Computed values

Cu (Fm-3m), adsorbed atomic Si on the (111) surface, unreconstructed, with the B step (close-packed, with a triangular microfacet), on the vicinal (332) surface with terraces 11.7 Å wide, one Si per 7.6 Å of step, with Si at the step, bonded to 1 Cu of the step's foot, 2 Cu of the step's edge and 2 Cu of the terrace by RPBE on rescaled PBEsol geometries (remark: not checked against measurements) → ΔE vs. lowest-energy terrace site -0.75 eV